{"formula": "InAgBaP₂", "sg": "C2/m", "case": "(001) surface plane, 9.1 Å film", "xc": "DFT-PBEsol", "E_vac − E_CBM [eV]": 2.6}
{"formula": "γ-MoC", "sg": "P-6m2", "case": "Al substituting for Mo, 1 in 18", "xc": "rev-vdW-DF2", "electronic density of states near the Fermi level (within about 0.4 eV) [states/eV per atom]": 0.327}
{"formula": "Ga₆InP₇", "sg": "P1", "case": "neutral Ga vacancy (V_Ga) (site 2 of 3), 28-atom cell, from the pure elements", "xc": "DFT (r2SCAN)", "E_form [eV]": 4.7}
{"formula": "Y3N2", "sg": "R-3m", "case": "(11-20) surface, 5.2 Å film", "xc": "DFT (r2SCAN)", "mean nearest-neighbour (NN) spacing [angstrom]": 2.204, "film thickness measured between the outermost atomic centers [angstrom]": 3.705, "separation of the closest pair of atoms [angstrom]": 2.101}
{"formula": "zinc sulfide (ZnS)", "sg": "P3m1", "case": "C replacing S (C_S) (site 8 of 8), 1 in 24", "xc": "hybrid DFT (HSE06)", "remark": "doubtful: the moment doesn't fit the electron count, so bands are partly filled on this k-mesh", "theoretical largest Eg near the Fermi energy [eV]": 2.064, "theoretical HOMO-LUMO gap [eV]": 0.000, "total spin magnetic moment of the cell [μ_B]": 1, "maximum spin magnetic moment on a single atom [μ_B]": 0.478, "experimental value": "undoped ZnS (zinc blende, F-43m): band gap 3.7 eV"}
{"formula": "LiBH4", "sg": "Ama2", "case": "neutral Cu interstitial, 48-atom cell, from the pure elements", "xc": "DFT (r2SCAN)", "remark": "doubtful: it includes the strain energy of another functional's geometry", "E_form [eV]": 2.9}
{"formula": "Ga₂AuMg₂", "sg": "C2/m", "case": "Ag replacing Mg (Ag_Mg) (9-fold site), 1 in 12", "xc": "r²SCAN+SOC", "remark": "doubtful: it includes the strain energy of another functional's geometry", "energy of substitution [eV]": 0.8}
{"formula": "Sc2AgGa2", "sg": "P4/mbm", "case": "(100) surface, 10.1 Å film", "xc": "DFT (r2SCAN)", "mean nearest-neighbour (NN) spacing [angstrom]": 2.699, "film thickness measured between the outermost atomic centers [angstrom]": 8.961, "separation of the closest pair of atoms [angstrom]": 2.526}
{"formula": "lithium superoxide (LiO₂)", "sg": "Pbca", "case": "(001) surface plane, 7.4 Å film", "xc": "SCAN", "VBM depth below vacuum [eV]": 5.4}
{"formula": "In₉Au₃SrBa₂", "sg": "Fmm2", "xc": "PET-OMAD-S (machine-learned potential)", "formation enthalpy [eV/atom]": -0.5}
{"formula": "ScGeNbO₆", "sg": "P4₂nm", "case": "neutral Ge vacancy (V_Ge), 36-atom cell", "xc": "DFT (r2SCAN)", "remark": "doubtful", "total spin magnetic moment of the cell [μ_B]": 4}
{"formula": "Al₂CuRh₃", "sg": "P4/mmm", "case": "neutral Al vacancy (V_Al), 24-atom cell", "xc": "hybrid DFT (HSE06)", "electronic density of states near the Fermi level (within about 0.4 eV) [states/eV per atom]": 0.408}
{"formula": "PdPt₆Fe", "sg": "P4/mmm", "xc": "DFT-PBEsol", "electronic density of states near the Fermi level (within about 0.4 eV) [states/eV per atom]": 1.043, "spin polarisation in the vicinity of the Fermi level [%]": -6.85, "maximum spin magnetic moment on a single atom [μ_B]": 3.254}
{"formula": "TiV2WN2", "sg": "Imm2", "case": "(010) surface, 6.3 Å film", "xc": "r²SCAN+SOC", "electronic density of states near the Fermi level (within about 0.2 eV) [states/eV per atom]": 0.776}
{"formula": "La4SbSe3", "sg": "Pmmm", "case": "Cl substituting for Se (site 2 of 2), 1 in 12", "xc": "TM", "electronic density of states near the Fermi level (within about 0.4 eV) [states/eV per atom]": 0.590}
{"formula": "aluminum niobate (AlNbO₄)", "sg": "C2/c", "case": "(010) surface plane, 10.1 Å film", "xc": "DFT (r2SCAN)", "VBM depth below vacuum [eV]": 7.2}
{"formula": "Zn₂HgS₃", "sg": "Imm2", "case": "(100) surface plane, 3.9 Å film", "xc": "DFT (LDA)", "remark": "doubtful: it includes the strain energy of another functional's geometry", "surface energy per unit area [J m⁻²]": 0.5}
{"formula": "Ca3Mg6SbP2As3", "sg": "P31m", "xc": "DFT (LDA)", "directional harmonic mean hole mass ⟨1/mh*⟩⁻¹ [m0]": 0.251}
{"formula": "Tl₃Sr", "case": "film, in (111) orientation,, about 8 Å thick", "xc": "hybrid DFT (HSE06)", "workfunction [eV]": 3.2}
{"formula": "In₂PSb", "sg": "Cm", "xc": "hybrid DFT (HSE06)", "lattice constant a [angstrom]": 14.55, "b lattice parameter [angstrom]": 4.396, "unit-cell parameter c [angstrom]": 7.627, "theoretical density [g/cm3]": 5.288, "mean nearest-neighbour (NN) spacing [angstrom]": 2.627, "conventional-cell β [deg]": 100.1}
{"formula": "Mn3Co4Pt", "sg": "P-4m2", "xc": "DFT-PBEsol", "remark": "doubtful", "electronic density of states near the Fermi level (within about 0.4 eV) [states/eV per atom]": 1.155, "spin polarisation in the vicinity of the Fermi level [%]": -33.99, "maximum spin magnetic moment on a single atom [μ_B]": 2.858}
{"formula": "Pt₄V", "sg": "I4/m", "case": "(110) surface plane, 13.0 Å film", "xc": "r²SCAN+SOC", "remark": "doubtful: it includes the strain energy of another functional's geometry", "surface energy per unit area [J m⁻²]": 2.4}
{"formula": "Cu₅RuTi₆", "sg": "Cmm2", "xc": "r²SCAN+rVV10", "V/N [A^3/atom]": 14}
{"formula": "Pd2Au5Ag2", "sg": "C2/m", "case": "(100) surface, 8.5 Å film", "xc": "SCAN+rVV10", "electronic density of states near the Fermi level (within about 0.2 eV) [states/eV per atom]": 0.263}
{"formula": "LaHO₂", "sg": "P2₁/m", "xc": "TPSS", "formation enthalpy [eV/atom]": -2.6}
{"formula": "antiperovskite Sr₃NBi", "xc": "PET-MAD-S 1.6 (machine-learned potential)", "V/N [A^3/atom]": 28}
{"formula": "CsCdInP2", "sg": "C2/m", "case": "Se substituting for P (3-fold site), 1 in 12", "xc": "PBEsol+D3(BJ)", "theoretical largest Eg near the Fermi energy [eV]": 0.478, "theoretical HOMO-LUMO gap [eV]": 0.000}
{"formula": "AgPdZr", "sg": "P6₃/mmc", "case": "(101̄0) surface plane, 12.3 Å film", "xc": "hybrid DFT (HSE06)", "workfunction [eV]": 3.3}
{"formula": "delafossite AgAlO2", "sg": "R-3m", "case": "Hg substituting for Al, 1 in 7", "xc": "DFT-PBEsol", "energy of substitution [eV]": 9.0}
{"formula": "ZrNb2MoS8", "sg": "P3m1", "case": "Bi substituting for Nb (site 1 of 2), 1 in 6", "xc": "rVV10", "lattice constant a [angstrom]": 3.442, "unit-cell parameter c [angstrom]": 24.64, "average distance from the dopant site to its 6 nearest neighbors [angstrom]": 2.808, "change in average atomic volume [%]": 3.049}
{"formula": "Ba₄PBiO", "sg": "I4mm", "case": "(100) surface plane, 12.8 Å film", "xc": "r²SCAN+rVV10", "remark": "doubtful: it includes the strain energy of another functional's geometry", "surface energy per unit area [J m⁻²]": 0.7}
{"formula": "Sc8In2AlGa", "sg": "Imm2", "xc": "MACE-MPA-0 (machine-learned potential)", "formation enthalpy [eV/atom]": -0.4}